According to r2SCAN+rVV10, copper on the molybdenum site in wolframite-type NiMoO4 (space group P2/c, monoclinic) (1 in 4) (remark: not the ground state; doubtful: the moment doesn't fit the electron count, so bands are partly filled on this k-mesh) has a net μ_spin per cell of 5.783 μ_B and a maximum atom-resolved spin moment of 1.318 μ_B.
At the HSE06+D3 level, Mg2Al2Se3Te2 (space group P-3m1, trigonal) shows a calculated direct band gap of 3.007 eV.